formula  space group  case  method  remark  result
Si(100)-(2×1), with one OH and one H on each dimer, and every OH on the same side of the row, after replacing 1.7 OH per nm² by Cl  -  1.18 nm² cell  HSE06//r2SCAN+rVV10  r2SCAN+rVV10 missed its lab check on level shifts  valence band edge of the top half of the slab, referenced to the vacuum level -5.82 eV; LUMO level of the upper half of the slab relative to vacuum -4.03 eV
cristobalite-like GeSe2  I-42d  fluorine interstitial (F_i)  r2SCAN+rVV10 with HSE06 band edges  a lower state may be missing  highest stable charge state 1 e; lower end of the stable charge-state range -1 e
gas-phase ion-pair formation e⁻ + InMe(NMe3) → In(NMe3)⁺ + CH3⁻ + e⁻  -  -  PBE0-D3(BJ)//ωB97X-D3(BJ)  not checked against measurements  thermochemical onset at 0 K 7.04 eV
aminated monoclinic HfO2(001) slab with 3.8 NH2 and 3.8 OH per nm², both in bridge sites  -  N atom (in C6H18HfN3; bonded to 2 C and Hf; one of 2 alike) of the adsorbed product of the step N-H* + Hf(NMe2)4 → N-Hf(NMe2)3* + HNMe2, coverage 0.95 per nm²  r2SCAN+rVV10  the surface is metastable, as it has a lower form; the product may have lower forms  minimum N–C bond length 1.44 Å; longest N–C bond length 1.45 Å; N–Hf bond length 2.07 Å; height relative to the topmost heavy atom of the surface before adsorption 2.4 Å
a free-standing (101) film of 5 cation layers cut from tetragonal (P42/nmc) ZrO2  -  indexed on a 3.6 × 3.6 × 5.2 Å cell, with 1 HF taken up on each face per 45 Å² cell  LDA on r2SCAN+rVV10 geometries  not checked against measurements  surface formation energy (mean of both faces, relative to the crystal and free HF at 0 K) 0.55 J/m²; formation energy relative to monoclinic P21/c bulk and gas-phase HF at 0 K 209.5 meV per cation; E(parent bulk) − E(monoclinic P21/c bulk) 54.7 meV per cation; adsorption energy per HF relative to the bare film (negative if favorable) -2.456 eV
amorphous phase of In-Ga-Zn-O with 3:2:1 cation stoichiometry  -  O atom (bonded to 1 In, 1 Ga and 1 Zn; 3.61 Å from the defect) at interstitial H (charge +1; as a hydroxyl; nearest metals Zn at 2.4 Å, Ga at 2.5 Å, In at 2.6 Å, In at 2.9 Å and Ga at 3.0 Å)  r2SCAN meta-GGA  not checked against measurements; a learned potential made the glass; without the cell's charged background, about 0.2 eV higher per unit of positive charge; with the core hole its sign may differ  initial-state O 1s core-level shift (CLS) from the mean O binding energy in the defect-free film 0.22 eV; change in the atom's initial-state O 1s binding energy on introducing the defect 0.20 eV
reaction Ni(tmeda)Cl2* + SiI3* → Ni(tmeda)Cl* + SiClI3* on Si-terminated NiSi2(111)  -  tmeda: tetramethylethylenediamine  harmonic transition-state theory on RPBE//rev-vdW-DF2  the path may rise further; only an estimate, as no saddle converged  base-10 logarithm of the per-site forward rate constant in s⁻¹ at 200 °C and unit coverages 4.2; base-10 logarithm of the per-site forward rate constant in s⁻¹ at 300 °C and unit coverages 5.5; base-10 logarithm of the per-site forward rate constant in s⁻¹ at 400 °C and unit coverages 6.5; log10 kb (s⁻¹ per site, unit coverages) at 300 °C 3.2
a-InZnO (In:Zn = 1:3)  -  O atom (bonded to 4 Zn; 3.67 Å from the defect) at interstitial H (charge -1; as a hydroxyl; nearest metals Zn at 2.4 Å, In at 2.5 Å, Zn at 2.6 Å, In at 2.6 Å and Zn at 2.8 Å)  LAK on r2SCAN geometries  such values missed their lab check; a learned potential made the glass; metals trap two of the electrons, and in HSE06 such forms are almost never as stable as charge +1; includes a lasting rearrangement of the glass  nuclear quadrupole coupling constant C_Q of ¹⁷O -2.54 MHz
the third transition state in the aqueous cleavage of the Si-O bond of Si(OH)3-OB(OH)2 (a cluster model of borosilicate glass) by HF2⁻  -  3 further explicit waters, etchant at 1 mol/L, associative path; at this point: Si-O breaks  ωB97M-V/SMD//B3LYP-D4  -  bond order (Wiberg) of the Si–O linkage to the departing fragment 0.20; IAO-derived charge of the silicon center 1.95 e; partial charge on the leaving oxygen from intrinsic atomic orbital analysis -0.73 e
isolated system of one neutral germanium atom and one neutral mercury atom  -  lowest electronic state found, classical scattering by the repulsive part of the potential, by centre-of-mass energy  scalar-relativistic ωB97M-V  not checked against measurements  momentum-transfer cross section at 100 eV 4.85 Å²; momentum-transfer cross section at 300 eV 3.17 Å²; momentum-transfer cross section at 1000 eV 1.79 Å²; momentum-transfer cross section at 3000 eV 0.988 Å²
two-step thermal ALD recipe for Ru on Ru(0001) (Ru(η4-C4H6)(PhEt) → CH3CH2OH)  -  doses: 10 Pa for 2 s then 100 Pa for 10 s, with 5 s purges, PhEt: ethylbenzene  a mean-field microkinetic model on rev-vdW-DF2 (worse than guessing on published processes)  this model missed its lab check; the precursor already loosens a ligand as it lands; the model has no sink for the precursor's carbon, so any that stays limits growth; no growth of Ru, with solid C favoured; that may be false, as this functional puts deposition too far uphill  net GPC (Ru, 100 °C) 0.00 atoms/nm²; net GPC (Ru, 200 °C) 0.00 atoms/nm²; net GPC (Ru, 400 °C) 0.00 atoms/nm²
sinoite (Si2N2O)  -  carbon-on-nitrogen substitution (C_N), charge 0, spin 1/2, about C1 symmetry, nucleus: Si with 1 O at 1.62 Å and 3 N at 1.71 to 1.73 Å, 4.42 Å from the atom with the most spin  PBEsol on HSE06 geometries  the isotropic part lacks core polarization  ²⁹Si Fermi contact term -5.92 MHz; anisotropic HF interaction constant b for ²⁹Si (defined by A∥ = a + 2b) -0.62 MHz
ZnTe  F-43m  cobalt-on-zinc substitution (Co_Zn), with the pure elements as reservoirs  rev-vdW-DF2 with HSE06 band edges  not checked against measurements  energy of defect formation with the Fermi level at the gap centre 1.55 eV; thermodynamically stable charge state at EF = E_VBM + Eg/2 0.00 e
gaseous SiPh⁻  -  triplet, anion of: phenylsilicon  ωB97X-D3(BJ)  -  zero-point vibrational energy 2.429 eV
4H-SiC  -  arsenic–vacancy complex (As_Si–V_C), 4H polytype, charge 0, spin 1/2, on the hexagonal site of Si and the quasi-cubic site of C, about Cs symmetry  DD-PBE0 on HSE06 geometries  -  combined contribution of all arsenic atoms to the net spin magnetisation 0.04 electrons; combined contribution of all carbon atoms to the net spin magnetisation 0.30 electrons; combined contribution of all silicon atoms to the net spin magnetisation 0.67 electrons
Ti(CH3)2(a) → Ti(CH2)(CH3)(a) + H(a) on TiN(100)-N/Ti  -  -  rev-vdW-DF2  this method puts whole depositions too far uphill  reaction energy with each species adsorbed separately 1.03 eV